Simulation summary

freestanding HfO2 membrane with (001) faces and 8 cation layers, derived from the tetragonal P42/nmc polymorph, indexed with a = 3.6 Å, b = 3.6 Å, c = 5.2 Å, slab cell relaxed in plane, per-area values normalized to the as-cut area, no adsorbates; one-shot HSE06 on r²SCAN+rVV10 orbitals and geometries (remark: not checked against measurements); bulk energy difference ΔE, parent phase minus monoclinic (P21/c) phase 155.5 meV per cation
freestanding ZrO2 membrane with (011) faces and 5 cation layers, derived from the polar oIII polymorph (Pca2_1), polar axis along c, clean surfaces; r²SCAN on r²SCAN+rVV10 geometries (remark: not checked against measurements); bulk energy difference ΔE, parent phase minus monoclinic (P21/c) phase 50.0 meV per cation